First-principles data

Calculations on Cs₂OsO₂Cl₄ in C2/m, #12 with DFT-HSE06 yield a calculated Eg^dir of 3.436 eV.
With AM05, we obtain for Sc₂RhZn in P4/mmm, #123 a heat of formation of -0.6 eV per atom.
With DFT-HSE06, we obtain for Cr3Si-type Mo₃Al a density of electronic states g(E) within roughly 0.2 eV on either side of the Fermi level of 0.372 states/eV per atom.
Calculations on HfRuRhGa in F-43m, #216 (biaxially strained by +4.5% in the (001) plane, cell otherwise fixed) with rev-vdW-DF2 yield a density of electronic states g(E) within roughly 0.2 eV on either side of the Fermi level of 0.162 states/eV per atom, a mean Fermi velocity ⟨vF⟩ of 3.896 10⁵ m/s, a strain-induced change in total energy of 80.87 meV/atom and a mean biaxial stress (tension positive) of 17.20 GPa.